Simulation summary

compound, case, method, remark, "relative stacking energy, referenced to AcB CbA [meV per unit cell]", perpendicular distance between facing atomic planes of neighbouring layers [Å]
bilayer of BiTeBr (Te-Bi-Br from the bottom) on BiTeBr (Br-Bi-Te from the bottom) midway between AcB CbA and AcB AcB stacking, "sites lettered from the bottom, anions in capitals", rev-vdW-DF2, not checked against measurements; sensitive to the choice of valence shells, 13.80, 3.309